| Formula | Symmetry | Method | Calculated energy gap [eV] |
|---|---|---|---|
| CrMgRu2 | No. 225 | r2SCAN | 0.00 |
| Fe$_2$GeO$_5$ | P2/m | HSE06 | 2.92 |